Computed values

DFT (r2SCAN) predicts that TiCo2P2 (P-3m1) has a room-temperature resistivity of 27.9 μΩ·cm.

DFT (LDA) gives ScAlRu2 (Fm-3m) a ΔHf of -0.56 eV per atom.

DFT (r2SCAN) predicts that cubic Zr2PdAu (No. 225) has a cell volume per atom of 19.3 Å³ per atom.

DFT (PBEsol) predicts that orthorhombic BeCd2O3 (No. 44) (keeping the BeMg2O3 lattice) (remark: doubtful) has a mean electronic dielectric constant ε∞ of 5.547 and a static refractive index n(0) averaged over directions of 2.355.